Computed values

| Formula | Space group | Case | Method | Softest optical mode frequency at q = 0 (negative if unstable) [cm^-1] |
|---|---|---|---|---|
| C9H5F3MoO3 | P1 | at 8 GPa | r²SCAN+D3(BJ) | 62.65 |